Y diffusion in bulk hcp Ru | PBEsol (remark: the same calculation in r2SCAN missed its lab check) | ΔE_sub of Y relative to the most stable Y state there: 0.00 eV | energy of substitutional Y paired with an Ru-site vacancy, relative to the lowest-energy Y state there: 2.15 eV